| compound | symmetry | case | functional | remark | result | lab value |
|---|---|---|---|---|---|---|
| Ba4Cu2O3S3 | Cm | - | DFT-PBE | doubtful: the gap is so narrow that the bands may be inverted | average electron effective mass 0.40 m_e | - |
| alpha-Sn | Fd-3m | +0.8% uniaxial strain along [001] | PBE+D3(BJ) | - | calculated band-gap energy 0.00 eV | unstrained Sn (α (gray tin), Fd-3m): band gap = 0.0 eV (zero-gap) |
| TiSiC2 | P3m1 | -2% (0001) biaxial strain | DFT-r2SCAN | - | energy relative to the unstrained structure 11.05 meV/atom; mean in-plane stress (negative in compression) -7.375 GPa | - |
| BiSbTe3 | Pmc21 | +1.6% (001) biaxial strain | PBE+D3(BJ) | - | lattice constant a 4.343 angstrom; unit-cell parameter b 12.32 angstrom; cell length c 12.32 angstrom; crystal density 7.194 g cm⁻³; average nearest-neighbor distance 2.960 angstrom; shortest center-to-vertex distance in the Sb coordination polyhedron 2.856 angstrom | - |